an extra In atom in amorphous Ir45Ta55, relaxed from the largest voids, mean over sites; DFT-r2SCAN (remark: a learned potential made the glass); Bader charge of In (at rest) 0.13 e; Bader volume of In (at rest) 16.6 Å³; magnetic moment of In (at rest) 0 μB; distance from In to its nearest atom (at rest) 2.63 Å
Si-O bond-breaking step in the wet etch of Si(CH₃)(OH)₂-OSi(OH)₃ (low-k organosilicate glass cluster model) by aqueous F⁻ with NH₄⁺, 3 additional explicit water molecules, 1 M preassociated etchant, associative pathway; ωB97M-V/SMD//B3LYP-D4 (remark: this method missed its lab check); gas-phase electronic part of the Gibbs energy barrier at 25 °C -46.5 kJ/mol; continuum solvation part of the Gibbs energy barrier at 25 °C 24.6 kJ/mol; zero-point part of the Gibbs energy barrier at 25 °C 17.6 kJ/mol; thermal enthalpy part of the Gibbs energy barrier at 25 °C -5.7 kJ/mol; entropic (-TΔS) part of the Gibbs energy barrier at 25 °C 68.3 kJ/mol
wurtzite AlN in P63mc, B on Al's site next to S on N's site, in its lowest form at each charge; DD-r²SCAN (remark: not checked against measurements); transition level above valence band (+1/-1) 5.71 eV; pressure coefficient of the transition level's height above the valence band (+1/-1) 15 meV/GPa; pressure coefficient of the transition level's depth below the conduction band (+1/-1) 28 meV/GPa
gaseous AlCl3(thf), name: trichloro(tetrahydrofuran)aluminium; binary-encounter-Bethe (BEB) theory on G0W0 levels//ωB97X-D3(BJ) (remark: this method missed its lab check); peak total electron-impact ionization cross section 24.7 Å²